With PBE+D3(BJ), we obtain for Pt$_5$SSe$_5$Te$_4$ [P3m1] (-2% isotropic strain within the (0001) plane) a V/N of 21 A^3/atom.
Calculations on the Rh-Pt-Ni-Al compound Rh$_3$PtNi$_2$Al$_6$ [P4mm] (-2.25% isotropic strain within the (001) plane) with r2SCAN yield an ε$_{zz}$ (z normal to the (001) plane) of 3.674 %.
With SevenNet-0 (machine-learned potential), we obtain for the Tl-Ga-Bi compound TlGaBi$_2$ [P4/mmm] a single-crystal elastic constant C44 of 2.79 GPa.
Calculations on CdZn$_2$O$_3$ (cadmium zinc oxide) [Cmc2$_1$] (-2% isotropic strain within the (001) plane) with PBE yield a largest O–ligand distance in the first coordination shell of 2.232 Å and an ε$_{zz}$ (z normal to the (001) plane) of 2.047 %.
With LDA, we obtain for In$_4$PSb$_3$ [P$\bar{4}$m2] (remark: without LO-TO splitting) a top zone-centre optical mode of 280 cm-1.
With PBE, we obtain for PbSrNF [R3m] (remark: doubtful: it includes the strain energy of another functional's geometry) a formation energy of -1.4 eV atom⁻¹.
With SevenNet-0 (machine-learned potential), we obtain for the Mo-Ru-Al compound Mo$_5$RuAl$_2$ [P$\bar{4}$m2] (+0.8% isotropic strain within the (110) plane) a V/N of 15 A^3/atom.
Calculations on CuCrF4 [I41md] with PBE+U yield a theoretical k-mesh bandgap (can be wider than the actual bandgap, values under 0.1 eV given as 0) of 0.19 eV.
Calculations on a sheet of molybdenum diselenide (MoSe$_2$) (under an in-plane biaxial strain of -3%) with Stillinger-Weber (force field) yield a strain energy of 25.73 meV per atom and a mean in-plane 2D stress (positive = tensile) of -4.625 N/m.
Calculations on CdZnO$_2$ (cadmium zinc oxide) [P$\bar{4}$m2] with RPBE yield a formation energy of -1.1 eV atom⁻¹.
With PBE, we obtain for Li$_6$AsO$_5$Cl [F$\bar{4}$3m] (remark: doubtful: it includes the strain energy of another functional's geometry) a formation energy of -1.9 eV atom⁻¹.
In the lab, unstrained AlP (zincblende, F-43m) shows a zone-centre TO phonon of 54.5 meV. Calculations on zinc-blende aluminum phosphide [F$\bar{4}$3m] (+1.5% isotropic strain within the (001) plane) with GFN1-xTB (tight binding) (remark: without LO-TO splitting) yield a top zone-centre optical mode of 360 cm-1.
With PBE, we obtain for Sn$_2$GeSeTe$_2$ [P3m1] (+3% shear deformation between [1$\bar{1}$00] and [0001]) a mean NN distance of 2.918 Å, a shortest bond length from Sn to its first coordination sphere of 2.866 Å and a largest Sn–ligand distance in the first coordination shell of 3.454 Å.
With PBE, we obtain for Na$_3$TiF$_8$ (sodium titanium fluoride) [Cmcm] a formation energy of -2.8 eV atom⁻¹.
Calculations on Li$_3$SrAlTe$_4$ (lithium strontium aluminum telluride) [P$\bar{4}$3m] with r2SCAN yield a m$_e$* of 0.33 m₀.
With TASK, we obtain for Cu$_2$GaAlO$_4$ (copper gallium aluminum oxide) [Pnnm] (remark: doubtful) a direction-averaged hole mass m$_h$ (harmonic mean) of 4.133 m₀.
With PBEsol, we obtain for the Ru-Ir-Co compound RuIrCo [P3m1] (-2.25% isotropic strain within the (0001) plane) a magnetization M of 0.0 μB per atom.
Measurements on unstrained SnO2 (rutile, P42/mnm) find a band gap of 3.5 eV. Calculations on anatase-type tin dioxide [I4$_1$/amd] (-3% isotropic strain within the (100) plane) with r2SCAN yield a theoretical lowest direct band-gap energy E$_{dir}$ of 3.054 eV.
Calculations on GaBNSb [Pmn2$_1$] with MS2 yield a density of states within about 0.2 eV of the Fermi energy of 0.080 states/eV per atom.
Calculations on HfTi3O8 [P2/m] (-1% biaxial strain in the (001) plane) with PBEsol yield a direction-averaged hole mass m$_h$ (harmonic mean) of 2.542 m₀, a strain energy of 2.240 meV per atom and an average in-plane normal stress (+ tensile, − compressive) of -3.096 GPa.
Calculations on CrMnSi$_2$ (chromium manganese silicide) [Pmn2$_1$] with LDA yield a density of states within about 0.2 eV of the Fermi energy of 0.843 states/eV per atom, a spin polarization ratio near the Fermi energy of 57.21 % and a maximum spin magnetic moment on a single atom of 0.860 μB.
Calculations on Ba3ZnP2O [P4/mmm] with PBE yield a density of 4.180 g/cm3, a cell parameter a of 4.590 Å, a c lattice constant of 10.47 Å and an average nearest-neighbor distance at the 6-coordinate O site of 3.032 Å.
With r2SCAN, we obtain for Pb$_4$SnS$_3$Se$_2$ [I4mm] ([100] axis strained uniaxially by +1%) a c lattice constant of 30.27 Å, a density of 7.221 g/cm3, a mean NN distance of 2.892 Å, a shortest bond length from Sn to its first coordination sphere of 2.739 Å, a largest Sn–ligand distance in the first coordination shell of 3.264 Å and an average transverse strain of -0.301 %.
With PET-OMat-S+D3(BJ) (machine-learned potential), we obtain for HfPtS$_2$Se$_2$ [Pm] a formation energy of -0.9 eV atom⁻¹.